Computed values

| Compound | Case | Theory | Remark | Result |
|---|---|---|---|---|
| amorphous oxide with a metal composition of In:Ga:Zn = 1:3:2 | O atom (bonded to 2 Ga and 1 Zn; 2.87 Å from the defect) at interstitial H (charge +1; as a hydroxyl; nearest metals Ga at 2.5 Å, Zn at 2.6 Å, Zn at 2.6 Å, Zn at 2.7 Å and Zn at 2.7 Å) | HSE06 on r²SCAN geometries | such values missed their lab check; a learned potential made the glass | oxygen-17 quadrupolar coupling C_Q 4.94 MHz |
| wet chemical oxidation of the Ge-Si bond in SiGe (cluster model GeH(GeH3)2-SiH3) by HO2⁻ in water | microsolvated by 3 additional H2O, c(etchant) = 1 mol/L, oxidation in multiple steps | PBE0-D3(BJ)/SMD//B3LYP-D4 | this method missed its lab check; the vibrations don't confirm a saddle | Gibbs free energy of TS2 (Ge–Si bond cleavage) relative to the separated reactants at 25 °C 44.2 kJ/mol |